Computed values

ωB97M-V//ωB97X-D3(BJ) gives the gas-phase ion-pair formation e⁻ + SeO2Cl2 → SeO2Cl⁺ (rearranged) + Cl⁻ + e⁻ (remark: not checked against measurements) a thermodynamic threshold energy at 0 K of 7.98 eV.

r2SCAN+rVV10 on rescaled rev-vdW-DF2 geometries predicts that substitutional Al at the Co site 3.8 Å below the Co/Si-terminated CoSi2(110) surface (remark: the same calculation in rev-vdW-DF2 missed its lab check on pure metals) has a substitution energy of Al for Co relative to solid Al and ferromagnetic bulk Co of 2.34 eV.

rev-vdW-DF2//r2SCAN+rVV10 gives the reaction MoO2Cl2 → MoOCl* + O* + Cl* (in which further bonds part too) on bare Ru(0001) (1.01 nm² cell) (remark: not checked against measurements; other bonds change too) a reaction energy from the separated reactants to the adsorbed products of -3.12 eV.

transition-state theory on rev-vdW-DF2//r2SCAN+rVV10 predicts that the reaction O-H* + SiCl4 → O-SiCl3* + HCl on methylated amorphous SiO2 with 2.8 Si-CH3/nm² and 1.4 OH/nm² (model of SiOCH) (1.45 nm² periodic slab, gas held at 10 Pa) (remark: not checked against measurements; one patch of a glass that a learned potential made; the slab may have a lower form) has an Arrhenius activation energy for product desorption into the gas phase at 250 °C of 0.14 eV and a 250 °C desorption rate constant of the gaseous product, as log10(k/s⁻¹) of 12.4.